| compound | space group | theory | result |
|---|---|---|---|
| CuGeF6 | P21/c | r²SCAN | magnetic polarization J 0.13 T |
| Al2GdCeO6 | Imm2 | r2SCAN+U | magnetic polarization J 0.66 T |
| Ba2AlTiTe5 | Cmc21 | r2SCAN+rVV10 | magnetic polarization J 0.038 T |
| C2H8Cl2N4NiS2 | Cc | r2SCAN+rVV10 | magnetic polarization J 0.10 T |
| Ru2InSr6O12 | C2/m | r²SCAN | magnetic polarization J 0.19 T; spin polarization P at the Fermi energy -100 % |
| PuNa2KI6 | R3 | r2SCAN+U | magnetic polarization J 0.14 T |
| LiPbUCl6 | P-31c | r2SCAN+U | magnetic polarization J 0.14 T |
| Zn2CuNi4 | Immm | r²SCAN | magnetic polarization J 0.24 T; spin polarization P at the Fermi energy -55 % |